Computed values

We ran HSE06 ΔSCF on r²SCAN+rVV10 geometries on an F atom (in C4HF6; bonded to C; F-C 1.36 Å; one of 3 alike) of reacted hexafluorobutadiene (turned into C4HF6 (with H from the slab, on Hf and O)) on hydroxylated monoclinic HfO₂(001) surface (7.6 bridging OH/nm²) (coverage = 0.95/nm2) (remark: its lab check passed, but had no case like this; other products may be lower) and found that its BE(F 1s) relative to E_vac of the surface prior to adsorption (single-line experimental calibration) is 692.77 eV.